DFT results

Crystal & Theory & Remark & Result \\
\hline
amorphous Ge32Sn11Se29Te28 & r2SCAN+rVV10 & a learned potential made the glass & dens. 5.252 g/cm^3; elastic modulus (E) 26.678 GPa; mean coordination number 2.860; average bond distance 2.634 angstrom; per-atom formation energy -0.112 eV atom⁻¹ \\
amorphous Te83In17 & r2SCAN+rVV10 & a learned potential made the glass & dens. 5.765 g/cm^3; elastic modulus (E) 22.110 GPa; mean coordination number 2.805; average bond distance 2.871 angstrom; per-atom formation energy -0.069 eV atom⁻¹ \\
amorphous HfO2-ZrO2-Al2O3 (molar ratio 57.8:35.3:7) & r2SCAN+rVV10 & a learned potential made the glass & mass density ρ_m 7.55 g/cm^3 \\
amorphous SiO2-ZnO (molar ratio 80:20) & r2SCAN+rVV10 & a learned potential made the glass & dens. 2.613 g/cm^3; elastic modulus (E) 58.406 GPa; mean cationic coordination number ⟨CN⟩ 3.919; average bond distance 1.681 angstrom; per-atom formation energy -2.736 eV atom⁻¹ \\
amorphous SiO2-BaO-P2O5 (molar ratio 57.1:28.6:14.3) & r2SCAN+rVV10 & a learned potential made the glass & mass density ρ_m 3.30 g/cm^3 \\
amorphous Si0.85Ti0.08Mg0.07O1.11N0.55 & a learned potential & - & dens. 2.669 g/cm^3; atom density 77.882 atoms/nm³; mean cationic coordination number 4.105 \\
amorphous Ba50Hf27Ta23 oxide & r2SCAN+rVV10 & a learned potential made the glass & mass density ρ_m 6.79 g/cm^3 \\
amorphous Hf0.74Si0.19Al0.07O0.82N0.76 & r2SCAN+rVV10 & a learned potential made the glass & mass density ρ_m 8.36 g/cm^3 \\
amorphous Fe68Zr20P12 & r²SCAN & a learned potential made the glass & mass density ρ_m 7.09 g/cm^3 \\
amorphous Al2O3-MgO-SiO2 (molar ratio 37:50.7:12.3) & r2SCAN+rVV10 & a learned potential made the glass & dens. 2.978 g/cm^3; elastic modulus (E) 127.522 GPa; mean cationic coordination number ⟨CN⟩ 4.492; average bond distance 1.875 angstrom; per-atom formation energy -3.113 eV atom⁻¹ \\
amorphous Al2O3-B2O3-SiO2 (molar ratio 60:13.9:26.1) & r2SCAN+rVV10 & a learned potential made the glass & dens. 2.869 g/cm^3; elastic modulus (E) 126.002 GPa; mean cationic coordination number ⟨CN⟩ 4.273; average bond distance 1.737 angstrom; per-atom formation energy -3.053 eV atom⁻¹ \\
amorphous TiO2-doped SiO2 (7 mol% TiO2) & r2SCAN+rVV10 & a learned potential made the glass; the cells have voids & mass density ρ_m 2.23 g/cm^3 \\
amorphous Zr76Cu24 & r²SCAN & a learned potential made the glass & dens. 6.866 g/cm^3; mean coordination number 12.227; average bond distance 3.071 angstrom; per-atom formation energy 0.030 eV atom⁻¹ \\
amorphous Si61B27Al12 oxynitride with 29% N & r2SCAN+rVV10 & a learned potential made the glass & dens. 2.378 g/cm^3; elastic modulus (E) 97.175 GPa; mean cationic coordination number ⟨CN⟩ 3.739; average bond distance 1.623 angstrom; per-atom formation energy -2.257 eV atom⁻¹ \\
amorphous La2O3-SiO2-Al2O3 (molar ratio 51.7:33.3:15) & a learned potential & - & dens. 5.114 g/cm^3; atom density 65.540 atoms/nm³; mean cationic coordination number 5.915 \\
amorphous SiO2-GeO2-B2O3 (molar ratio 74.6:21.8:3.6) & r2SCAN+rVV10 & a learned potential made the glass & dens. 2.500 g/cm^3; elastic modulus (E) 59.240 GPa; mean cationic coordination number ⟨CN⟩ 3.930; average bond distance 1.634 angstrom; per-atom formation energy -2.680 eV atom⁻¹ \\
amorphous Ge35Te35Se30 & r2SCAN+rVV10 & a learned potential made the glass & dens. 4.934 g/cm^3; elastic modulus (E) 21.512 GPa; mean coordination number 2.700; average bond distance 2.539 angstrom; per-atom formation energy -0.058 eV atom⁻¹ \\
amorphous SiO2-P2O5-K2O (molar ratio 81:11.9:7.1) & r2SCAN+rVV10 & a learned potential made the glass & dens. 2.316 g/cm^3; elastic modulus (E) 46.782 GPa; mean cationic coordination number ⟨CN⟩ 4.383; average bond distance 1.860 angstrom; per-atom formation energy -2.783 eV atom⁻¹ \\
amorphous Fe72B19Ti9 & r²SCAN & a learned potential made the glass & dens. 7.020 g/cm^3; mean coordination number 12.215; average bond distance 2.505 angstrom; per-atom formation energy -0.022 eV atom⁻¹ \\
amorphous Ge36Si8Se56 & a learned potential & - & dens. 4.290 g/cm^3; atom density 35.580 atoms/nm³; mean coordination number 2.885 \\
amorphous Zr55Zn40Co5 & r²SCAN & a learned potential made the glass & dens. 6.966 g/cm^3; mean coordination number 12.127; average bond distance 2.988 angstrom; per-atom formation energy -0.131 eV atom⁻¹ \\
amorphous Se55Te38Ge7 & r2SCAN+rVV10 & a learned potential made the glass & mass density ρ_m 4.92 g/cm^3 \\
amorphous Co59Ni22Hf19 & r²SCAN & a learned potential made the glass; some cells are partly ordered & mass density ρ_m 10.7 g/cm^3 \\
amorphous Sb28Ge13Ga6Te53 & r2SCAN+rVV10 & a learned potential made the glass & dens. 5.757 g/cm^3; elastic modulus (E) 26.180 GPa; mean coordination number 2.873; average bond distance 2.822 angstrom; per-atom formation energy -0.019 eV atom⁻¹ \\